When a Ga atom (bonded to 4 O; 3.21 Å from the defect) at an O vacancy holding one H (charge -1; as H on metal; the missing O was bonded to 1 Ga and 2 Zn; nearest metals Zn at 1.6 Å, Ga at 1.7 Å, Zn at 2.1 Å, Zn at 2.8 Å and Zn at 3.7 Å) in amorphous InGaZnO4 of low density (5.24 g/cm³) is calculated with DFT-r2SCAN (remark: such values missed their lab check; a learned potential made the glass; it may ionize in a larger cell; metals trap two of the electrons, and in HSE06 such forms are almost never as stable as charge +1), the quadrupole coupling C_Q of ⁷¹Ga is -10.9 MHz and the field-gradient asymmetry η is 0.65.